Bi<sub>2</sub>AuPdBa (P2<sub>1</sub>/m); r2SCAN+rVV10; DOS at the Fermi level (SOC included) 0.47 per eV per atom
PdPtSn4 (P4/mmm); r2SCAN meta-GGA; DOS at the Fermi level (SOC included) 0.32 per eV per atom
WLaN<sub>3</sub> (P4/mbm); r2SCAN meta-GGA; DOS at the Fermi level (SOC included) 0.19 per eV per atom; binding energy per atom relative to free atoms (SOC included) 6.32 eV atom⁻¹
ordered TiPtCuIn<sub>0.5</sub>Al<sub>0.5</sub> (P-4m2); r2SCAN meta-GGA; DOS at the Fermi level (SOC included) 0.41 per eV per atom